[hybrid DFT (HSE06)] HfZrO4 [Pc], Sc on Hf's site next to Ta on Hf's site, polar orthorhombic phase, Hf and Zr in alternate (001) planes, charge -1, spin 1/2, about C1 symmetry, nucleus: Hf with 7 O at 2.04 to 2.27 Å, 3.79 Å from the atom with the most spin (remark: hardly checked against measurements for such a metal; the isotropic part lacks core polarization): ¹⁷⁷Hf isotropic hyperfine parameter a_iso = 2.19 MHz, dipolar ¹⁷⁷Hf hyperfine coupling constant T (A∥ = a_iso + 2T) = 0.34 MHz